Computed values

HSE06 gives SnGeSeTe (space group Pm) (+1.5% biaxial strain in the (001) plane) a calculated band gap Eg of 1.03 eV. DD-PBE0 predicts that BaHOI (space group P6_3mc) has a calculated band gap Eg of 5.94 eV. r2SCAN gives Ti2RuRhCo2Al2 (space group P-4m2) a calculated band gap Eg of 0.00 eV. HSE06 predicts that Ni3Fe (space group I4/mmm) has a calculated band gap Eg of 0.00 eV. HSE06 predicts that U2N3I3 (space group Pm) (remark: doubtful) has a calculated band gap Eg of 0.00 eV. r²SCAN+SOC predicts that Sc2SbS (space group R-3m) has a calculated band gap Eg of 0.00 eV. MS2 predicts that TiMgCl6 (space group P3) has a calculated band gap Eg of 1.79 eV. B3LYP gives AlIn3O6 (space group R3) (at 9 GPa) a calculated band gap Eg of 4.03 eV.